Calculated properties

compound	symmetry	theory	result	lab value
Tl2PbPuCl8	P2/m	r²SCAN+rVV10 shifted to the HSE06 gap	long-wavelength refractive index 1.99; ε_inf 3.97; real refractive index (589 nm) 1.99; long-wavelength refractive-index anisotropy 0.177; refractive-index anisotropy at 589 nm 0.071; optical absorption edge at 1 μm⁻¹ (direct transitions only) 1.57 eV	-
RbKF3	Imma	r²SCAN shifted to the HSE06 gap	long-wavelength refractive index 1.42; ε_inf 2.00; real refractive index (589 nm) 1.43; long-wavelength refractive-index anisotropy 0.197; refractive-index anisotropy at 589 nm 0.232; Abbe number (νd) 27	-
C22H24N4O8	P-1	r²SCAN+rVV10 shifted to the HSE06 gap	long-wavelength refractive index 1.79; ε_inf 3.20; real refractive index (589 nm) 1.88; long-wavelength refractive-index anisotropy 0.395; refractive-index anisotropy at 589 nm 0.512; optical absorption edge at 1 μm⁻¹ (direct transitions only) 2.73 eV	-
PS5Cl	P1	r²SCAN+rVV10 shifted to the HSE06 gap	long-wavelength refractive index 2.16; ε_inf 4.65; real refractive index (589 nm) 2.26; long-wavelength refractive-index anisotropy 0.427; refractive-index anisotropy at 589 nm 0.512; Abbe number (νd) 15	-
langasite-type Ba3Zn3(TeO6)(PO4)2	-	r²SCAN shifted to the HSE06 gap	long-wavelength refractive index 1.74; ε_inf 3.03; real refractive index (589 nm) 1.76; long-wavelength refractive-index anisotropy 0.008; refractive-index anisotropy at 589 nm 0.008; Abbe number (νd) 56	-
delta-Al(OH)3	-	r²SCAN shifted to the HSE06 gap	long-wavelength refractive index 1.61; ε_inf 2.59; real refractive index (589 nm) 1.62; long-wavelength refractive-index anisotropy 0.021; refractive-index anisotropy at 589 nm 0.022; Abbe number (νd) 97	Al(OH)3 (bayerite, P21/c): refractive index = 1.55 (at 589 nm, mean index, precipitate dried with alcohol and ether); Al(OH)3 (gibbsite, P21/c): size of the birefringence = 0.02 (at 589 nm)
TlAgMoO4	P21/m	r²SCAN shifted to the HSE06 gap	long-wavelength refractive index 2.06; ε_inf 4.25; real refractive index (589 nm) 2.14; long-wavelength refractive-index anisotropy 0.102; refractive-index anisotropy at 589 nm 0.116; Abbe number (νd) 19	-
SrCoF4	I41/a	r²SCAN+U shifted to the HSE06 gap	long-wavelength refractive index 1.49; ε_inf 2.22; real refractive index (589 nm) 1.50; long-wavelength refractive-index anisotropy 0.001; refractive-index anisotropy at 589 nm 0.001; Abbe number (νd) 80	SrCoF4 (phase not stated): refractive index = 1.492 (at 589 nm, middle principal value)
Li4Co3OF11	P1	r²SCAN+U shifted to the HSE06 gap	long-wavelength refractive index 1.68; ε_inf 2.83; real refractive index (589 nm) 1.74; long-wavelength refractive-index anisotropy 0.119; refractive-index anisotropy at 589 nm 0.153; Abbe number (νd) 14	-
Ca2ScTaO6	P21/m	r²SCAN shifted to the HSE06 gap	long-wavelength refractive index 2.01; ε_inf 4.03; real refractive index (589 nm) 2.05; long-wavelength refractive-index anisotropy 0.022; refractive-index anisotropy at 589 nm 0.025; Abbe number (νd) 35	-
Rb2KGa3F12	R-3m	r²SCAN shifted to the HSE06 gap	long-wavelength refractive index 1.42; ε_inf 2.01; real refractive index (589 nm) 1.42; long-wavelength refractive-index anisotropy 0.013; refractive-index anisotropy at 589 nm 0.013; Abbe number (νd) 100	-
ScPaS3	Cmcm	r²SCAN shifted to the HSE06 gap	long-wavelength refractive index 4.28; ε_inf 18.4; real refractive index (589 nm) 1.58; long-wavelength refractive-index anisotropy 1.128; refractive-index anisotropy at 589 nm 0.214; optical absorption edge at 1 μm⁻¹ (direct transitions only) 0.84 eV	-
AgMnV2O7	C2	r²SCAN+U shifted to the HSE06 gap	long-wavelength refractive index 2.31; ε_inf 5.32; real refractive index (589 nm) 2.62; long-wavelength refractive-index anisotropy 0.323; refractive-index anisotropy at 589 nm 0.693; optical absorption edge at 1 μm⁻¹ (direct transitions only) 1.86 eV	-
InSeS	P21/c	r²SCAN+rVV10 shifted to the HSE06 gap	long-wavelength refractive index 2.69; ε_inf 7.24; real refractive index (589 nm) 2.99; long-wavelength refractive-index anisotropy 0.148; refractive-index anisotropy at 589 nm 0.272; optical absorption edge at 1 μm⁻¹ (direct transitions only) 2.49 eV	-
BiAuS2	Pm	r²SCAN shifted to the HSE06 gap + SOC	long-wavelength refractive index 3.47; ε_inf 12.0; real refractive index (589 nm) 3.94; long-wavelength refractive-index anisotropy 0.464; refractive-index anisotropy at 589 nm 0.646; optical absorption edge at 1 μm⁻¹ (direct transitions only) 1.14 eV	-
Ag(VO)2(PO4)2	P21/c	r²SCAN+U shifted to the HSE06 gap	long-wavelength refractive index 2.01; ε_inf 4.04; real refractive index (589 nm) 2.21; long-wavelength refractive-index anisotropy 0.129; refractive-index anisotropy at 589 nm 0.253; optical absorption edge at 1 μm⁻¹ (direct transitions only) 2.10 eV	-
CaMg2BiP	P3m1	r²SCAN+rVV10 shifted to the HSE06 gap	long-wavelength refractive index 3.04; ε_inf 9.22; real refractive index (589 nm) 3.82; long-wavelength refractive-index anisotropy 0.089; refractive-index anisotropy at 589 nm 0.155; optical absorption edge at 1 μm⁻¹ (direct transitions only) 1.82 eV	-
Cu2MgS2	P-3m1	r²SCAN shifted to the HSE06 gap	long-wavelength refractive index 2.65; ε_inf 7.00; real refractive index (589 nm) 2.88; long-wavelength refractive-index anisotropy 0.070; refractive-index anisotropy at 589 nm 0.126; optical absorption edge at 1 μm⁻¹ (direct transitions only) 2.26 eV	-
CoV3O8	Iba2	r²SCAN+U shifted to the HSE06 gap	long-wavelength refractive index 2.21; ε_inf 4.87; real refractive index (589 nm) 2.31; long-wavelength refractive-index anisotropy 0.094; refractive-index anisotropy at 589 nm 0.108; Abbe number (νd) 15	-
Na3Y3PaS8	R-3m	r²SCAN shifted to the HSE06 gap	long-wavelength refractive index 2.16; ε_inf 4.68; real refractive index (589 nm) 2.18; long-wavelength refractive-index anisotropy 0.155; refractive-index anisotropy at 589 nm 0.121; optical absorption edge at 1 μm⁻¹ (direct transitions only) 1.86 eV	-
Na2Ti2As2O	I4/mmm	r²SCAN shifted to the HSE06 gap	long-wavelength refractive index 4.95; ε_inf 24.5; real refractive index (589 nm) 2.78; long-wavelength refractive-index anisotropy 2.359; refractive-index anisotropy at 589 nm 0.247; optical absorption edge at 1 μm⁻¹ (direct transitions only) 0.49 eV	-
KBaMoF6	P-31c	r²SCAN+U shifted to the HSE06 gap	long-wavelength refractive index 1.53; ε_inf 2.36; real refractive index (589 nm) 1.55; long-wavelength refractive-index anisotropy 0.028; refractive-index anisotropy at 589 nm 0.029; Abbe number (νd) 63	-
Li6CaI8	Fm-3m	r²SCAN shifted to the HSE06 gap + SOC	long-wavelength refractive index 1.99; ε_inf 3.97; real refractive index (589 nm) 2.05; Abbe number (νd) 25; optical absorption edge at 1 μm⁻¹ (direct transitions only) 4.95 eV; calculated absorption onset relative to the band gap 0.13 eV	-
Cs2SrI4	C2/m	r²SCAN+rVV10 shifted to the HSE06 gap	long-wavelength refractive index 1.82; ε_inf 3.33; real refractive index (589 nm) 1.87; long-wavelength refractive-index anisotropy 0.020; refractive-index anisotropy at 589 nm 0.022; Abbe number (νd) 26	-
RbLiMgPo2	I-4m2	r²SCAN+rVV10 shifted to the HSE06 gap	long-wavelength refractive index 2.40; ε_inf 5.76; real refractive index (589 nm) 2.70; long-wavelength refractive-index anisotropy 0.038; refractive-index anisotropy at 589 nm 0.148; optical absorption edge at 1 μm⁻¹ (direct transitions only) 2.19 eV	-
CsLiPbCl4	P21/m	r²SCAN shifted to the HSE06 gap + SOC	long-wavelength refractive index 1.86; ε_inf 3.47; real refractive index (589 nm) 1.92; long-wavelength refractive-index anisotropy 0.080; refractive-index anisotropy at 589 nm 0.088; Abbe number (νd) 22	-
La4FeGa3O12	P-1	r²SCAN+U shifted to the HSE06 gap	long-wavelength refractive index 2.10; ε_inf 4.42; real refractive index (589 nm) 2.15; long-wavelength refractive-index anisotropy 0.044; refractive-index anisotropy at 589 nm 0.046; Abbe number (νd) 34	-
CsRb4I5	R-3m	r²SCAN+rVV10 shifted to the HSE06 gap	long-wavelength refractive index 1.70; ε_inf 2.89; real refractive index (589 nm) 1.74; long-wavelength refractive-index anisotropy 0.001; refractive-index anisotropy at 589 nm 0.001; Abbe number (νd) 27	-
CaZn(SO4)2	C2/m	r²SCAN shifted to the HSE06 gap	long-wavelength refractive index 1.63; ε_inf 2.67; real refractive index (589 nm) 1.65; long-wavelength refractive-index anisotropy 0.023; refractive-index anisotropy at 589 nm 0.023; Abbe number (νd) 79	-
Sr5Ca3Si4	Pm	r²SCAN shifted to the HSE06 gap	long-wavelength refractive index 3.51; ε_inf 12.3; real refractive index (589 nm) 4.42; long-wavelength refractive-index anisotropy 0.026; refractive-index anisotropy at 589 nm 0.929; optical absorption edge at 1 μm⁻¹ (direct transitions only) 0.86 eV	-
La2Fe2S5	Cmc21	r²SCAN shifted to the HSE06 gap	long-wavelength refractive index 2.87; ε_inf 8.26; real refractive index (589 nm) 3.94; long-wavelength refractive-index anisotropy 0.483; refractive-index anisotropy at 589 nm 2.585; optical absorption edge at 1 μm⁻¹ (direct transitions only) 2.00 eV	-
CsCeMnTe3	Cmcm	r²SCAN+rVV10 shifted to the HSE06 gap	long-wavelength refractive index 2.29; ε_inf 5.26; real refractive index (589 nm) 2.43; long-wavelength refractive-index anisotropy 0.156; refractive-index anisotropy at 589 nm 0.212; optical absorption edge at 1 μm⁻¹ (direct transitions only) 2.47 eV	-